Task: estimate the LDA result for omega-molybdenum.
Answer: density of electronic states g(E) within roughly 0.2 eV on either side of the Fermi level 1.277 states/eV per atom, mean magnitude of the group velocity on the Fermi surface 4.337 10⁵ m/s and structural energy difference ΔE relative to the bcc phase 411.7 meV per atom

Task: estimate the PBE result for B2 ScCd (Pm-3m).
Answer: density of electronic states g(E) within roughly 0.2 eV on either side of the Fermi level 1.063 states/eV per atom, mean magnitude of the group velocity on the Fermi surface 3.367 10⁵ m/s, isotropic shear modulus μ (Hill approximation) 33.28 GPa, E_Hill 85.87 GPa, second-order elastic constant C11 87.18 GPa and second-order elastic constant C12 58.77 GPa

Q: What does vdW-DF-C09 give for CsCl-type InRh?
A: The density of electronic states g(E) within roughly 0.2 eV on either side of the Fermi level is 0.581 states/eV per atom and the mean magnitude of the group velocity on the Fermi surface is 3.990 10⁵ m/s.

Task: estimate the PBEsol result for Fe6NiPt (P4/mmm) (uniaxially strained by -0.5% along [100]).
Answer: density of electronic states g(E) within roughly 0.2 eV on either side of the Fermi level 1.005 states/eV per atom, spin polarization ratio near the Fermi energy -53.69 %, largest local spin magnetic moment μ_spin 2.676 Bohr magnetons, strain energy -0.007 meV per atom and tension-positive uniaxial stress -0.289 GPa